Computed values

According to optB86b-vdW, NbV2MoO6 (R3) (remark: doubtful) has a net moment of 0.20 μB per atom.
At the LDA level, GdRu2 (Fd-3m) (+2.4% biaxial strain in the (001) plane) shows a net moment of 2.25 μB per atom. In the lab, unstrained GdRu2 (C14, P63/mmc) shows a saturation moment per atom of 2.12 μB.
At the LDA level, vanadium dioxide(R) (+2% axial strain in the [100] direction) shows a net moment of 0.28 μB per atom.
At the PBE+D3(BJ) level, MnPbI₄ (R-3m, #166) (-0.5% (0001) biaxial strain) shows a net moment of 0.83 μB per atom.
According to LDA (VWN), gamma′-tetranickel nitride (+1% (110) biaxial strain, out-of-plane dimension fixed) has a net moment of 0.25 μB per atom.
According to r2SCAN, Ba<sub>2</sub>Mn<sub>6</sub>O<sub>13</sub> (#12) has a net moment of 0.95 μB per atom.
According to PBEsol, antiperovskite MgCCo<sub>3</sub> (#221) has a net moment of 0.20 μB per atom.
According to LDA, Mn2CoNi (Pmmm) (-2% biaxial strain in the (001) plane) has a net moment of 0.00 μB per atom.
At the PBE level, MnCoPtNi (#47) shows a net moment of 1.12 μB per atom.
According to r2SCAN+rVV10, an ultrathin sheet of cobalt(II) bromide (remark: not the ground state; doubtful) has a net moment of 1.00 μB per atom.
According to r2SCAN, Ca2MgV2O7 (Cmc21) has a net moment of 0.00 μB per atom.
At the PBE level, Mn<sub>3</sub>PtNi<sub>2</sub>Sb<sub>3</sub> (#156) shows a net moment of 1.33 μB per atom.
According to RPBE, Fe<sub>2</sub>CoPd (#123) (+0.8% axial strain in the [100] direction) has a net moment of 1.99 μB per atom.
At the r2SCAN level, BaCoMn<sub>2</sub>O<sub>6</sub> (#12) shows a net moment of 0.90 μB per atom.
At the PBE level, CoAg (#166) (at a pressure of 12 GPa) shows a net moment of 0.83 μB per atom.
At the r2SCAN level, AgNiSiO4 (P212121) shows a net moment of 0.00 μB per atom.
At the LDA level, europium telluride (#225) shows a net moment of 3.48 μB per atom.
According to PBEsol, Fe<sub>2</sub>Co<sub>3</sub>Pt (#65) (-0.8% (100) biaxial strain) has a net moment of 1.80 μB per atom.
According to PBEsol, Cs<sub>2</sub>NaNiF<sub>6</sub> (#225) has a net moment of 0.10 μB per atom.
According to LDA, FeRu (Fd-3m) (remark: not the ground state) has a net moment of 0.00 μB per atom.
According to PBEsol, RuPtPdNi (#47) (cell parameters taken from FePtPdNi) has a net moment of 0.00 μB per atom.
At the PBE level, CrF2 (P42/mnm) (remark: not the ground state) shows a net moment of 0.00 μB per atom.
According to r2SCAN, RuFeIn2 (P4/mmm) (at 6 GPa) (remark: doubtful) has a net moment of 0.59 μB per atom.
According to r2SCAN, LiCuCrF<sub>6</sub> (#102) has a net moment of 0.22 μB per atom.